DFT results

## dimagnesium silicate (Cmc2_1, No. 36), Cr substitutional on Mg (Cr_Mg) (4-fold site), 1 out of 12
HSE06 results
substitutional energy: 2.03 eV

## TiWHf2C4 (R3m, No. 160), neutral Ti antisite on the W site (Ti_W), cell size N_atoms = 32
HSE06 results
density of states within about 0.4 eV of the Fermi energy: 0.171 states/eV per atom

## Ga4Fe4Y3 (I-43m, No. 217)
PBEsol results
volume: 17.3 Å3/atom

## Au2Pd2Mo (P-3m1, No. 164)
EAM (force field) results
elastic stiffness constant C44: 27.97 GPa
VRH Poisson's ratio: 0.403
polycrystalline P-wave velocity: 3.680 km s⁻¹
vt (polycrystal): 1.481 km s⁻¹
Debye temperature (elastic): 197.2 K

## Co5Fe (Cmmm, No. 65), (010) facet, film 10.5 angstroms in thickness
SevenNet-0 (machine-learned potential) results
E_surf: 2.07 J/m2

## KNbO3 (Amm2), neutral F interstitial, 30-atom cell, from the pure elements
r2SCAN results
E_f: 0.55 eV

## Au3In5Sn (Imm2)
r2SCAN+SOC results
remark: doubtful: it includes the strain energy of another functional's geometry
E_form: -0.29 eV atom⁻¹

## Co3Si (Pmmn, No. 59), (100) facet, film 7.9 angstroms in thickness
WC results
remark: doubtful: it includes the strain energy of another functional's geometry
E_surf: 2.20 J/m2

## 211 MAX phase AlNb2C
r2SCAN+D3(BJ)-ATM results
density of states within about 0.4 eV of the Fermi energy: 0.334 states/eV per atom

## Y8Ge5S (I-4, No. 82), Al substitutional on Ge (Al_Ge) (site 2 of 2), 1 out of 10
PBEsol results
substitutional energy: 1.63 eV

## AuLiH2 (R-3m, No. 166), (10-10) facet, film 9.1 angstroms in thickness
r2SCAN results
ionization energy: 4.30 eV

## RuFrF6 (R-3m, No. 166), (11-20) facet, film 4.1 angstroms in thickness
PBEsol results
magnetization M: 0.38 μB/atom

## KLaS2 (R-3m)
r2SCAN results
calculated min. direct gap: 3.258 eV

## TaCs3S2Se2 (Fmm2, No. 42)
r2SCAN results
volume: 39.6 Å3/atom

## PtHfGe (P31m, No. 157), neutral Ge vacancy (V_Ge) (next to 3 Hf and 6 Pt), 27-atom supercell, referenced to the pure elements
PBEsol results
E_f: 0.89 eV

## Ag2CaSr (P4/mmm, No. 123), (110) facet, film 8.0 angstroms in thickness
LDA results
remark: doubtful: it includes the strain energy of another functional's geometry
E_surf: 0.81 J/m2

## Cu2CaGe (P6_3/mmc, No. 194), neutral interstitial Cu (Cu_i), 32-atom supercell, referenced to the pure elements
LDA results
remark: doubtful: it includes the strain energy of another functional's geometry
E_f: 0.25 eV

## barium tetrafluoridobromate(III) (I-4, No. 82), Cl substitutional on F (Cl_F) (site 2 of 4), 1 out of 32
PBEsol results
a-axis lattice constant: 9.923 Å
mean separation between the doped site and its nearest neighbour (NN): 2.309 Å
ΔV/V (per-atom volumes): 2.770 %

## Ti2IrCo2PtAl2 (P-4m2)
rev-vdW-DF2 results
density of states within about 0.4 eV of the Fermi energy: 0.622 states/eV per atom
spin polarisation in the vicinity of the Fermi level: 15.68 %
highest spin moment of any atom: 1.084 μ_B

## TaNb6C3N4 (Cm)
r2SCAN+SOC results
density of states within about 0.4 eV of the Fermi energy: 0.459 states/eV per atom

## RuNb2 (Fmmm, No. 69)
r2SCAN results
bulk modulus B0: 227 GPa

## ZnCdS2 (P-4m2, No. 115), neutral Cd vacancy (V_Cd), cell size N_atoms = 32
r2SCAN+D4 results
calculated energy gap between occupied and unoccupied states: 0.000 eV

## BaLaSb (I4/mmm)
r2SCAN results
a-axis lattice constant: 5.001 Å
unit-cell edge length c: 18.55 Å
ρ: 5.698 g/cc
mean nearest-neighbour distance: 3.495 Å
average bond length from Sb to its 9 closest atoms: 3.555 Å

## ScPt2Sn (P63/mmc), neutral Pt interstitial, 32-atom cell, from the pure elements
PBEsol results
E_f: -0.18 eV

## Cd2HgSSe2 (I-4m2)
PBEsol results
lowest q = 0 optical phonon frequency ν_opt (minus sign if imaginary): 25.54 cm^-1

## NaRbTeBr6 (P312, No. 149), (11-20) facet, film 14.7 angstroms in thickness
HSE06 results
calculated energy band gap: 2.18 eV

## AlB2-type VB2 (P6/mmm), S substituting for B, 1 in 16
PBEsol+DMFT results
largest persistent d-electron local moment in the paramagnet: 0.221 μ_B
largest instantaneous d-shell magnetic moment: 1.817 μ_B

## BiHgBaRb (F-43m, No. 216)
PBEsol results
harmonic mean of the directional hole effective masses: 0.374 m₀
G_VRH: 14.01 GPa
Hill Young's modulus EH: 34.93 GPa
elastic stiffness constant C11: 37.11 GPa
elastic stiffness constant C12: 15.85 GPa

## CaBa3Te4 (Cmmm, No. 65)
HISS results
calculated maximum gap around the Fermi energy: 2.508 eV
calculated energy gap between occupied and unoccupied states: 2.508 eV

## Y2MgS3 (P-3m1, No. 164), (10-10) facet, film 9.8 angstroms in thickness
LDA results
calculated energy band gap: 0.00 eV

## burnt lime (P6_3/mmc, No. 194), (0001) facet, film 9.5 angstroms in thickness
HISS results
electron affinity: 0.90 eV
lab value: CaO (Fm-3m): electron affinity 0.8 eV (approximate)

## Au2Pd7Ta3 (I4/mmm, No. 139), W substitutional on Ta (W_Ta) (next to 12 Pd), 1 out of 6
r2SCAN results
density of states within about 0.4 eV of the Fermi energy: 0.516 states/eV per atom